Simulation summary

- In1 K2 O6 Pu1 (Fm3̄m, cubic): r2SCAN+U mean K Bader volume 17.3 Å³, mean In Bader volume 11.5 Å³, mean Pu Bader volume 12.8 Å³, mean O Bader volume 14.2 Å³
- sanbornite (barium disilicate): r2SCAN + spin-orbit coupling spin-orbit-induced spin splitting in the valence band 0.00 meV, k-linear spin-splitting coefficient of the valence band 0.00 eV Å, energy separation of the spin-split conduction bands 0.00 meV, spin-splitting parameter α of the conduction band 0.00 eV Å
- FeNiCuGe2 (Pmma): DFT-r2SCAN total magnetic moment per atom 0.00 μB per atom
- Bi1 Mn2 O8 Pt1 (Cmmm, orthorhombic): r2SCAN+U logarithmic derivative of the magnetic moment with respect to volume 0.55, bulk modulus B 206 GPa
- BaHfSe3 (C2221): r2SCAN+rVV10 ΔH_f -1.88 eV/atom
- Na2 O7 Si2 Sn1 (P1̄, triclinic): DFT-r2SCAN Sn 5s orbital occupancy per atom 0.6, Sn 5s-band center vs. VBM (occupied states) -7.09 eV, Sn 5p orbital occupancy per atom 0.9, Sn 5p-band center vs. VBM (occupied states) -4.40 eV, Si 3p orbital occupancy per atom 0.9, Si 3p-band center vs. VBM (occupied states) -3.94 eV
- RbYCuSe3 (P21/m): r2SCAN+rVV10 imaginary part of the interband dielectric function at 0.5 eV 8.8, imaginary part of the interband dielectric function at 0.75 eV 3.4, imaginary part of the interband dielectric function at 1 eV 2.3, imaginary part of the interband dielectric function at 1.25 eV 1.6, imaginary part of the interband dielectric function at 1.5 eV 1.8, imaginary part of the interband dielectric function at 2 eV 1.8
- Sr4CaMg3 (Pmmm): DFT-r2SCAN shear modulus 8.4 GPa, Young's modulus E 21.9 GPa, Poisson's ratio 0.30, ρ 2.41 g/cm³, bulk modulus B 17.9 GPa, A^U 4.1